LaRh(BO3)2 [R-3] | HSE06 | computed energy gap 3.82 eV
hematite (iron(III) oxide) | r2SCAN+U | density 5.23 g/cm^3 | energy above the convex hull of competing phases -110 meV atom⁻¹ [lab value: density 5.25 g/cm³ (hematite)]
GaNi3O8Zn2 [C2/m, #12] | r2SCAN | computed energy gap 0.00 eV
Zn(NO3)2 [R-3] | r2SCAN+rVV10 | density 3.28 g/cm^3 | energy above the convex hull of competing phases 13 meV atom⁻¹ | cohesive energy Ec 3.78 eV per atom
BeBrF [P-62m, #189] | r2SCAN+rVV10 | formation energy per atom -2.30 eV per atom
Cs2Cd3GeAs4 [C222] | HSE06 | computed minimum direct band gap 0.57 eV
K2PdCl5 [P4/mmm] | HSEsol | density 2.66 g/cm^3
Mn3Na2O4 [C2/m, #12] | r2SCAN+rVV10 | computed minimum direct band gap 1.33 eV
LiLuTe2 [P-3m1, #164] | HSE06 | computed minimum direct band gap 2.75 eV | density 6.56 g/cm^3 | energy above the convex hull of competing phases -42 meV atom⁻¹
CaGeF6 [R-3], no spin | r2SCAN | density 3.28 g/cm^3 | cohesive energy Ec 4.71 eV per atom
CuMn2NaP2 [P4/nmm, #129] | r2SCAN | cell volume per atom 16.6 Å3/atom
I4Mo3S7 [R3, #146] | r2SCAN | density 4.01 g/cm^3 | energy above the convex hull of competing phases 117 meV atom⁻¹ | cohesive energy Ec 3.55 eV per atom
Ni6PdPt [P4/mmm] | PBE | largest atom-resolved magnetic moment 0.79 μ_B | net magnetization 0.60 T | magnitude of the spin polarisation of the Fermi-level density of states 79 % | energy advantage of parallel spin alignment over the best alternative arrangement 61 meV per magnetic atom
hexagonal zinc metatitanate | HSE06 | computed energy gap 4.77 eV [lab value: band gap 3.1 eV]
FeMnO6Y2 [P21/c, #14] | r2SCAN | density 5.68 g/cm^3 | energy above the convex hull of competing phases 6 meV atom⁻¹ | cohesive energy Ec 6.23 eV per atom
BaFe(PO4)2 [C2/m] | r2SCAN+U (remark: the magnetic order is undecided) | net magnetization 0.33 Bohr magnetons per atom